DFT results

Ca6STeSe4 (space group C2/m, monoclinic) / optPBE-vdW (remark: doubtful: it includes the strain energy of another functional's geometry) / E_f: -2.09 eV atom⁻¹
Ta6Ti3Hf5 (space group Pm, monoclinic) / HSE / calculated energy band gap: 0.00 eV
BiAuNi2 (space group F-43m, cubic) / GGA-PBEsol / volume per atom: 16.2 Å^3/atom
C18H12F4 (space group P-1, triclinic) / non-SCC DFTB+LJ (tight binding) (remark: doubtful) / conduction-band effective mass: 5.58 m_e
Cd3MgS4 (space group R-3m, rhombohedral) / r²SCANh / calculated energy band gap: 1.78 eV
Ru3AgCu4 (space group Cm) / SevenNet-0 (machine-learned potential) (remark: without LO-TO splitting) / highest phonon wavenumber at q = 0 (without LO–TO splitting): 233 cm-1
AsS2 (space group C2/m) / HSE06+D3 / volume per atom: 22.1 Å^3/atom
Pt2ZrSe6 (space group C2/m, monoclinic), -2.4% equibiaxial strain in (001) / PET-MAD-S 1.6+D3(BJ) (machine-learned potential) / volume per atom: 21.9 Å^3/atom
YSb2 (space group P4/nmm), on the lattice of USb2 / GGA-PBEsol / mean NN distance: 3.054 Å / average nearest-neighbor distance at the 9-coordinate Y site: 3.128 Å
PtB (space group Cmcm, orthorhombic) / HSE / calculated energy band gap: 0.00 eV
Al2Ba2O5 (space group P4/mmm, tetragonal) / HSE / calculated energy band gap: 2.69 eV
Co3IrSi8 (space group Cmmm, orthorhombic) / GGA-PBEsol / E_f: -0.56 eV atom⁻¹